r2SCAN+rVV10 predicts that Na(110) on Li-ended LiAlO2(101) (γ-LiAlO2 structure) (remark: this method failed a lab check: a work of adhesion's change between two substrates) has a work of separation W_sep of 0.44 J/m², a metal–substrate work of adhesion Wa (not exceeding 2σ_metal) of 0.44 J/m² and a Young's contact angle of 46 deg.

r2SCAN+rVV10 predicts that P-3m1 SiTe2(10-10) on P2/c YTaO4(010) (remark: this method failed a lab check: work of separation) has a work of separation W_sep of 0.28 J/m².